Calculated properties

Within r2SCAN+rVV10, SrZrGeO5 (space group C2/c) is found to have a ρ_calc of 4.93 g/cm^3, an energy relative to competing phases of -2 meV atom⁻¹ and a cohesive energy of 6.31 eV per atom. Within r²SCAN, bismuth iron oxide (BiFeO) (space group C2/m) is found to have a net magnetic moment μ of 0.0 μB/atom. Within r²SCAN, CaGeF6 (space group R-3) is found to have a ΔHf of -3.3 eV per atom. Within r²SCAN, lanthanum cobalt silicide (La2CoSi) (space group R3m) is found to have a V/N of 28 Å³ per atom. antiperovskite Li3SeF was studied in AFQMC on cohesion (against r2SCAN), where its ΔE_coh (AFQMC − DFT) equals 0.08 eV per atom. Ga4GeSb2Se (space group I-42m) was studied in r²SCAN, where its ρ_calc equals 5.31 g/cm^3, its energy relative to competing phases equals 27 meV atom⁻¹ and its cohesive energy equals 3.12 eV per atom. The (10-10) surface of CoOs3 (space group P-6m2) was studied in r²SCAN, where its E_surf equals 3.1 J/m². Within r2SCAN+rVV10, potassium barium antimonide (K4BaSb2) (space group R-3m) is found to have a V/N of 40 Å³ per atom. Within r2SCAN+rVV10, the intermetallic Rb3Hg4Bi2 (40-1) surface (space group C2/m) is found to have an E_surf of 0.4 J/m². Within r²SCAN, scandium titanium nitride (Sc2TiN3) (space group I4/mmm) is found to have an incompressibility of 235 GPa. Within HSE06, barium calcium oxide (BaCa2O3) (space group P-3m1) is found to have a calculated band gap of 3.9 eV. Y3Co3Ga8 (space group Immm) was studied in r²SCAN, where its ΔHf equals -0.5 eV per atom.